LAK on r2SCAN geometries run on amorphous Ga-Zn oxide (Ga:Zn = 1:5), Zn atom (bonded to 4 O at 1.91 to 2.18 Å), defect-free, quenched sample 4 (remark: such values missed their lab check; a learned potential made the glass; the sign means little, as η is near 1) finished: ⁶⁷Zn quadrupolar coupling constant C_Q = 24.9 MHz
HSE06 on r2SCAN geometries run on amorphous In-Zn oxide (In:Zn = 1:5), Zn atom (neighbours O at 1.94, 1.95 and 1.99 Å; H at 1.63 Å; nearest metal Zn at 3.00 Å; 1.64 Å from the defect) at an O vacancy holding two H (charge 0; as two H on metals; the missing O was bonded to 4 Zn; nearest metals Zn at 1.9 Å, Zn at 1.9 Å, Zn at 2.3 Å, Zn at 2.4 Å and Zn at 3.1 Å) (remark: such values missed their lab check; a learned potential made the glass) finished: ⁶⁷Zn quadrupolar coupling constant C_Q = 16.3 MHz, quadrupolar asymmetry parameter ηQ = 0.15
HSE06 on r2SCAN geometries run on amorphous gallium-zinc oxide (1:2 Ga:Zn), Zn atom (bonded to 4 O; 3.30 Å from the defect) at interstitial H (charge -1; as a hydroxyl; nearest metals Ga at 2.4 Å, Ga at 2.5 Å, Zn at 2.8 Å, Ga at 2.8 Å and Zn at 3.3 Å) (remark: such values missed their lab check; a learned potential made the glass; it may ionize in a larger cell; metals trap two of the electrons, and in HSE06 such forms are almost never as stable as charge +1; includes a lasting rearrangement of the glass) finished: ⁶⁷Zn quadrupolar coupling constant C_Q = 23.5 MHz
HSE06 on r2SCAN geometries run on amorphous gallium-zinc oxide (1:1 Ga:Zn), Zn atom (bonded to 4 O; 3.63 Å from the defect) at an O vacancy holding one H (charge -1; as H on metal; the missing O was bonded to 1 Ga and 3 Zn; nearest metals Ga at 1.8 Å, Zn at 2.6 Å, Zn at 2.6 Å, Zn at 2.7 Å and Ga at 2.8 Å) (remark: such values missed their lab check; a learned potential made the glass; metals trap two of the electrons; includes a lasting rearrangement of the glass) finished: ⁶⁷Zn quadrupolar coupling constant C_Q = -15.1 MHz
HSE06 on r2SCAN geometries run on amorphous indium-zinc oxide (1:2 In:Zn), Zn atom (bonded to 4 O; 3.76 Å from the defect) at an O vacancy (charge +2; the missing O was bonded to 1 In and 3 Zn; nearest metals Zn at 1.8 Å, In at 2.5 Å, Zn at 2.5 Å, Zn at 2.6 Å and In at 3.3 Å) (remark: such values missed their lab check; a learned potential made the glass; includes a lasting rearrangement of the glass) finished: ⁶⁷Zn quadrupolar coupling constant C_Q = 25.1 MHz